* otherwise H-covered Si(001)-2×1, reaction GeH3SiH3(g) → GeH2SiH3* + H* (dissociative adsorption) at the two atoms of one dimer (bare Si and bare Si), 2.36 nm² cell: HSE06-D3(BJ)//r²SCAN+rVV10 (remark: its k-points omit Γ, so the gap may be too wide) computed thin-slab band gap including surface states before the reaction 1.56 eV, E$_{HOMO}$ − E$_{vac}$ of the slab before the reaction step -5.34 eV, E$_{LUMO}$ of the slab vs. vacuum (before the step) -3.78 eV, computed E$_{gap}$ (thin slab, incl. surface states, TS) 1.80 eV, computed E$_{LUMO}$ − E$_{HOMO}$ of the thin slab with the products on the surface (surface states counted) 2.40 eV
* the reaction IrCl(CO)* → IrCl* + CO* on Si-terminated IrSi(011) (axes b < a < c) precovered with 2.5 Cl per nm², 1.57 nm² cell: harmonic transition-state theory on rev-vdW-DF2 (remark: this method missed its lab check on clean surfaces' barriers) log₁₀(k_−1/s⁻¹), reverse step, per site with θ = 1 for each reacting adsorbate, T = 300 °C 7.6
* monoclinic ZrO2 (space group P21/c), La on Zr's site next to interstitial H, charge -1, spin 1/2, about C1 symmetry, nucleus: Zr with 7 O at 2.14 to 2.23 Å and 1 H at 2.37 Å, with the most spin: DD-PBE0 on HSE06 geometries (remark: hardly checked against measurements for such a metal; this charge is never the stable one; the orbital term is left out, and may be large; the isotropic part lacks core polarization) axial hyperfine parameter b of ⁹¹Zr (defined by A∥ = a + 2b) -12.1 MHz
* reactant complex of the gas-phase ligand exchange Ni(tmeda)Cl2 + SiH(CH3)3 → NiH(tmeda)Cl + SiCl(CH3)3, triplet; tmeda: tetramethylethylenediamine: ωB97M-V//ωB97X-D3(BJ) (remark: not checked against measurements) enthalpy relative to the separated reactants at 298 K -28.5 kJ mol⁻¹
* Al(CH$_{3}$)Cl adsorbate on Al/Cu-terminated η2-CuAl(001) slab (axes b < c < a): r²SCAN+rVV10//rev-vdW-DF2 (remark: the same calculation in rev-vdW-DF2 missed its lab check) formation energy taking Al(s), CH$_{4}$(g), HCl(g) and H$_{2}$(g) as the reference states -1.55 eV
* gaseous AsF3, name: arsenic trifluoride: binary-encounter-Bethe (BEB) theory on G0W0 levels//ωB97X-D3(BJ) (remark: this method missed its lab check) maximum of the total ionization cross section σ$_{ion}$(E) for electron collisions 6.44 Å²
* the reaction Hf(NH)F3* → HfNF3* + H* on Hf/N-terminated HfN(100): harmonic transition-state theory on RPBE//rev-vdW-DF2 (remark: the barrier may be too low, as DFT didn't follow the whole path) decadic logarithm of the forward rate coefficient in s⁻¹ at 200 °C 1.4, decadic logarithm of the forward rate coefficient in s⁻¹ at 300 °C 3.5, decadic logarithm of the forward rate coefficient in s⁻¹ at 400 °C 5.0, log₁₀(k_−1/s⁻¹), reverse step, per site with θ = 1 for each reacting adsorbate, T = 300 °C 3.7
* V_N+F near the h-BN/1L-WSe$_{2}$ interface, 1.9 Å into the h-BN from interface 1: TASK (remark: one site in one model; a metastable level in HSE06; includes a wider rearrangement of the stack; the same calculation in HSE06 missed its lab check) (+2/+1) charge transition level above the VBM of monolayer WSe$_{2}$ 0.42 eV
* HCl-modified AlN(0001) (8.0 HCl adsorbed per nm², top Al initially 75% OH-capped and 25% H$_{2}$O-capped), removal of one surface atom as AlCl3(g), A = 1.00 nm² per surface cell: RPBE//r²SCAN+rVV10 (remark: not checked against measurements; a rebuilt layer, which a real surface needn't reach; an upper bound; the polar slab has an unscreened field; the starting surface has a lower form) energy cost of removal at the easiest site found, with any ligands abstracted from the surface 0.80 eV
* pristine (110) facet of Ta, ordered monolayer of the thiol C7H8S (R-SH → RS* + ½ H2, R = benzyl), molecular coverage 3.72 nm⁻², 2 per periodic cell: r²SCAN+rVV10 on rev-vdW-DF2 geometries (remark: not checked against measurements; a ring has leant over, and binds through its carbons) per-molecule reaction energy ΔE$_{r}$ (from the uncoated surface and gaseous reactant, ΔE$_{r}$ < 0 favorable) -3.91 eV
* amorphous indium gallium oxide with an atomic In:Ga ratio of 1:2, O atom (neighbours Ga at 1.88 Å (which has 4 O), Ga at 1.93 Å (4 O), In at 2.15 Å (5 O); 2.35 Å from the defect) at interstitial H (charge -1; as H on metal; nearest metals Ga at 1.6 Å, Ga at 1.8 Å, Ga at 2.9 Å, Ga at 3.1 Å and In at 3.2 Å): HSE06 ΔSCF on r²SCAN geometries (remark: not checked against measurements; a learned potential made the glass; usually not the lowest form at this charge; includes a lasting rearrangement of the glass; without the cell's charged background, about 0.2 eV higher per unit of positive charge) XPS chemical shift ΔE$_{b}$ of the O 1s level relative to its mean in the defect-free film -0.31 eV
* the reaction Al(N(CH3)2)* → Al* + N(CH3)2* on Al-terminated Ni2Al3(10-11): RPBE//rev-vdW-DF2 E$_{TS}$ − E$_{IS}$, with the adsorbed reactant as initial state 0.69 eV
* polar orthorhombic (Pca21) Hf0.5Zr0.5O2 with Sr on 3.12% of the cation sites and compensating vacancies on 1.56% of the O sites, (001) film at +2% biaxial strain, one quasi-random Zr16Hf15SrO63 cell, uniform polarization reversal with the polar and spacer layers swapping roles: r²SCAN+rVV10 volume per cation at the transition state 34.94 Å3, computed band-gap energy (at the transition state) 4.01 eV
* TiSi (titanium monosilicide) (space group Pnma), Ag diffusing by the vacancy mechanism, substituting for Ti, with an Ti vacancy partner, cell setting b < c < a: DFT (r2SCAN) Bader charge on Ag at the saddle point -0.20 e, local magnetic moment on Ag in the transition state 0 μB, relaxation volume at the saddle point 8.5 Å3, closest Ag-Si contact in the saddle-point configuration 2.54 Å, closest Ag-Ti contact in the saddle-point configuration 2.99 Å
* Ge$_{4}$SeS$_{3}$ (space group P$\bar{1}$), Ge-site Ir (Ir$_{\mathrm{Ge}}$), ordered alloy, Wyckoff 2i, site coordination 2 S + 1 Se, d$_{avg}$ = 2.48 Å: r²SCAN+rVV10 (remark: the spin is unsure) unpaired-electron count n$_{unp}$ at a net charge of +1 0.0, unpaired-electron count n$_{unp}$ at a net charge of 0 1, unpaired-electron count n$_{unp}$ at a net charge of -1 0.0, unpaired-electron count n$_{unp}$ at a net charge of -2 1, unpaired-electron count n$_{unp}$ at a net charge of -3 0.0, m$_{loc}$(Ir), q = 0, PAW-sphere projection 0.28 μB
* RuSi (ruthenium monosilicide) (space group Pm$\bar{3}$m), under uniaxial compression along [110], all other stress components relaxed: DFT (r2SCAN) (remark: run without spin, though a magnetic state lies lower at the highest stress; past the first instability in r2SCAN) stiffness of the softest long-wavelength acoustic mode at 10% compressive strain 72.6 GPa, stiffness of the softest long-wavelength acoustic mode at 12% compressive strain 20.8 GPa
* V_As near the HfO$_{2}$/GaAs(001) interface (Ga-terminated GaAs), at 4.7 Å into GaAs off interface 1, the cation-terminated GaAs (001) upper face bordering HfO$_{2}$, with bonds to 4 Ga: HISS (remark: one site in one model; shallow levels aren't counted; the defect moves or rebonds away from this site) stable charge state at the VBM of GaAs 3 e, stable charge state at the CBM of GaAs -3 e
* N,F-codoped tetragonal ZrO$_{2}$ (P42/nmc) with anion-site fractions of 1.56% N and 1.56% F, no external stress, supercell composition Zr$_{32}$O$_{62}$NF: DFT (r2SCAN) (remark: the same calculation in r2SCAN+rVV10 missed its lab check) energy relative to the polar o-phase (Pca2_1) 34.9 meV per formula unit
* perovskite SrTiO3 with 2 Ca for Sr and 2 Zr for Ti in 8 formula units, one quasi-random cell, stress-free, space group P1, pseudocubic axes a ≤ b ≤ c: PBEsol on r²SCAN+rVV10 geometries (remark: not checked against measurements) average Born effective charge of Ti along the a axis 6.50 e, mean titanium dynamical effective charge along the b axis 6.51 e, mean Ti Born charge Z* parallel to the c axis 5.90 e, average Born effective charge of Zr along the a axis 6.49 e, mean zirconium dynamical effective charge along the b axis 6.48 e, mean Zr Born charge Z* parallel to the c axis 5.95 e
* amorphous indium zinc oxide with an atomic In:Zn ratio of 1:3, O atom (bonded to 2 In and 1 Zn; to 3 In and 1 Zn without the defect; 3.22 Å from the defect) at an O vacancy (charge 0; the missing O was bonded to 2 In and 2 Zn; nearest metals In at 1.5 Å, In at 2.0 Å, Zn at 2.5 Å, Zn at 2.9 Å and Zn at 3.0 Å): HSE06 on r²SCAN geometries (remark: such values missed their lab check; a learned potential made the glass; includes a lasting rearrangement of the glass) nuclear quadrupole coupling constant C_Q of ¹⁷O 3.87 MHz
* perovskite CaTiO$_{3}$ with 1 substitutional In_Ti and 1 interstitial H in 8 formula units, zero-stress geometry in P1, lowest-energy atomic arrangement found, axes chosen so that a$_{pc}$ ≤ b$_{pc}$ ≤ c$_{pc}$: DFT-LDA (remark: not checked against measurements) cell parameter a 3.791 Å, unit-cell dimension b 3.811 Å, unit cell parameter c 3.813 Å, V per formula unit 55.08 Å3, mean octahedron–anion–octahedron bond angle 150.4 °, max(abs(α − 90°), abs(β − 90°), abs(γ − 90°)) 1.8 °
* monoclinic gallium sesquioxide, Be–Cl defect pair (Be$_{\mathrm{Ga}}$–Cl$_{\mathrm{O}}$), charge +1, spin 1/2, on the Ga site with 4 O at a mean 1.84 Å and the O site with 3 Ga at a mean 1.91 Å, about C1 symmetry, nucleus: Ga with 6 O at 1.91 to 2.10 Å, 2.1 Å from the atom with the most spin: DD-PBE0 on HSE06 geometries (remark: the sign means little, as η is near 1) ⁶⁹Ga nuclear quadrupole coupling eQV_zz/h 14.4 MHz
* water-solvated [Ru(C$_{2}$H$_{4}$NO$_{2}$)$_{3}$] complex, octahedral, doublet, ligand bound by 3 amine N and 3 carboxyl O; ligand, in any protonation state: glycinate: B3LYP-D4/C-PCM with no outer waters highest ν$_{harm}$ 3535 cm^-1
* monoclinic diarsenic tritelluride, Pd at an interstitial site (Pd$_{\mathrm{i}}$): hybrid DFT (HSE06) nearest-neighbour Pd–As distance, charge state +2 2.47 Å, nearest-neighbour Pd–As distance, charge state +1 2.49 Å, nearest-neighbour Pd–As distance, charge state 0 2.49 Å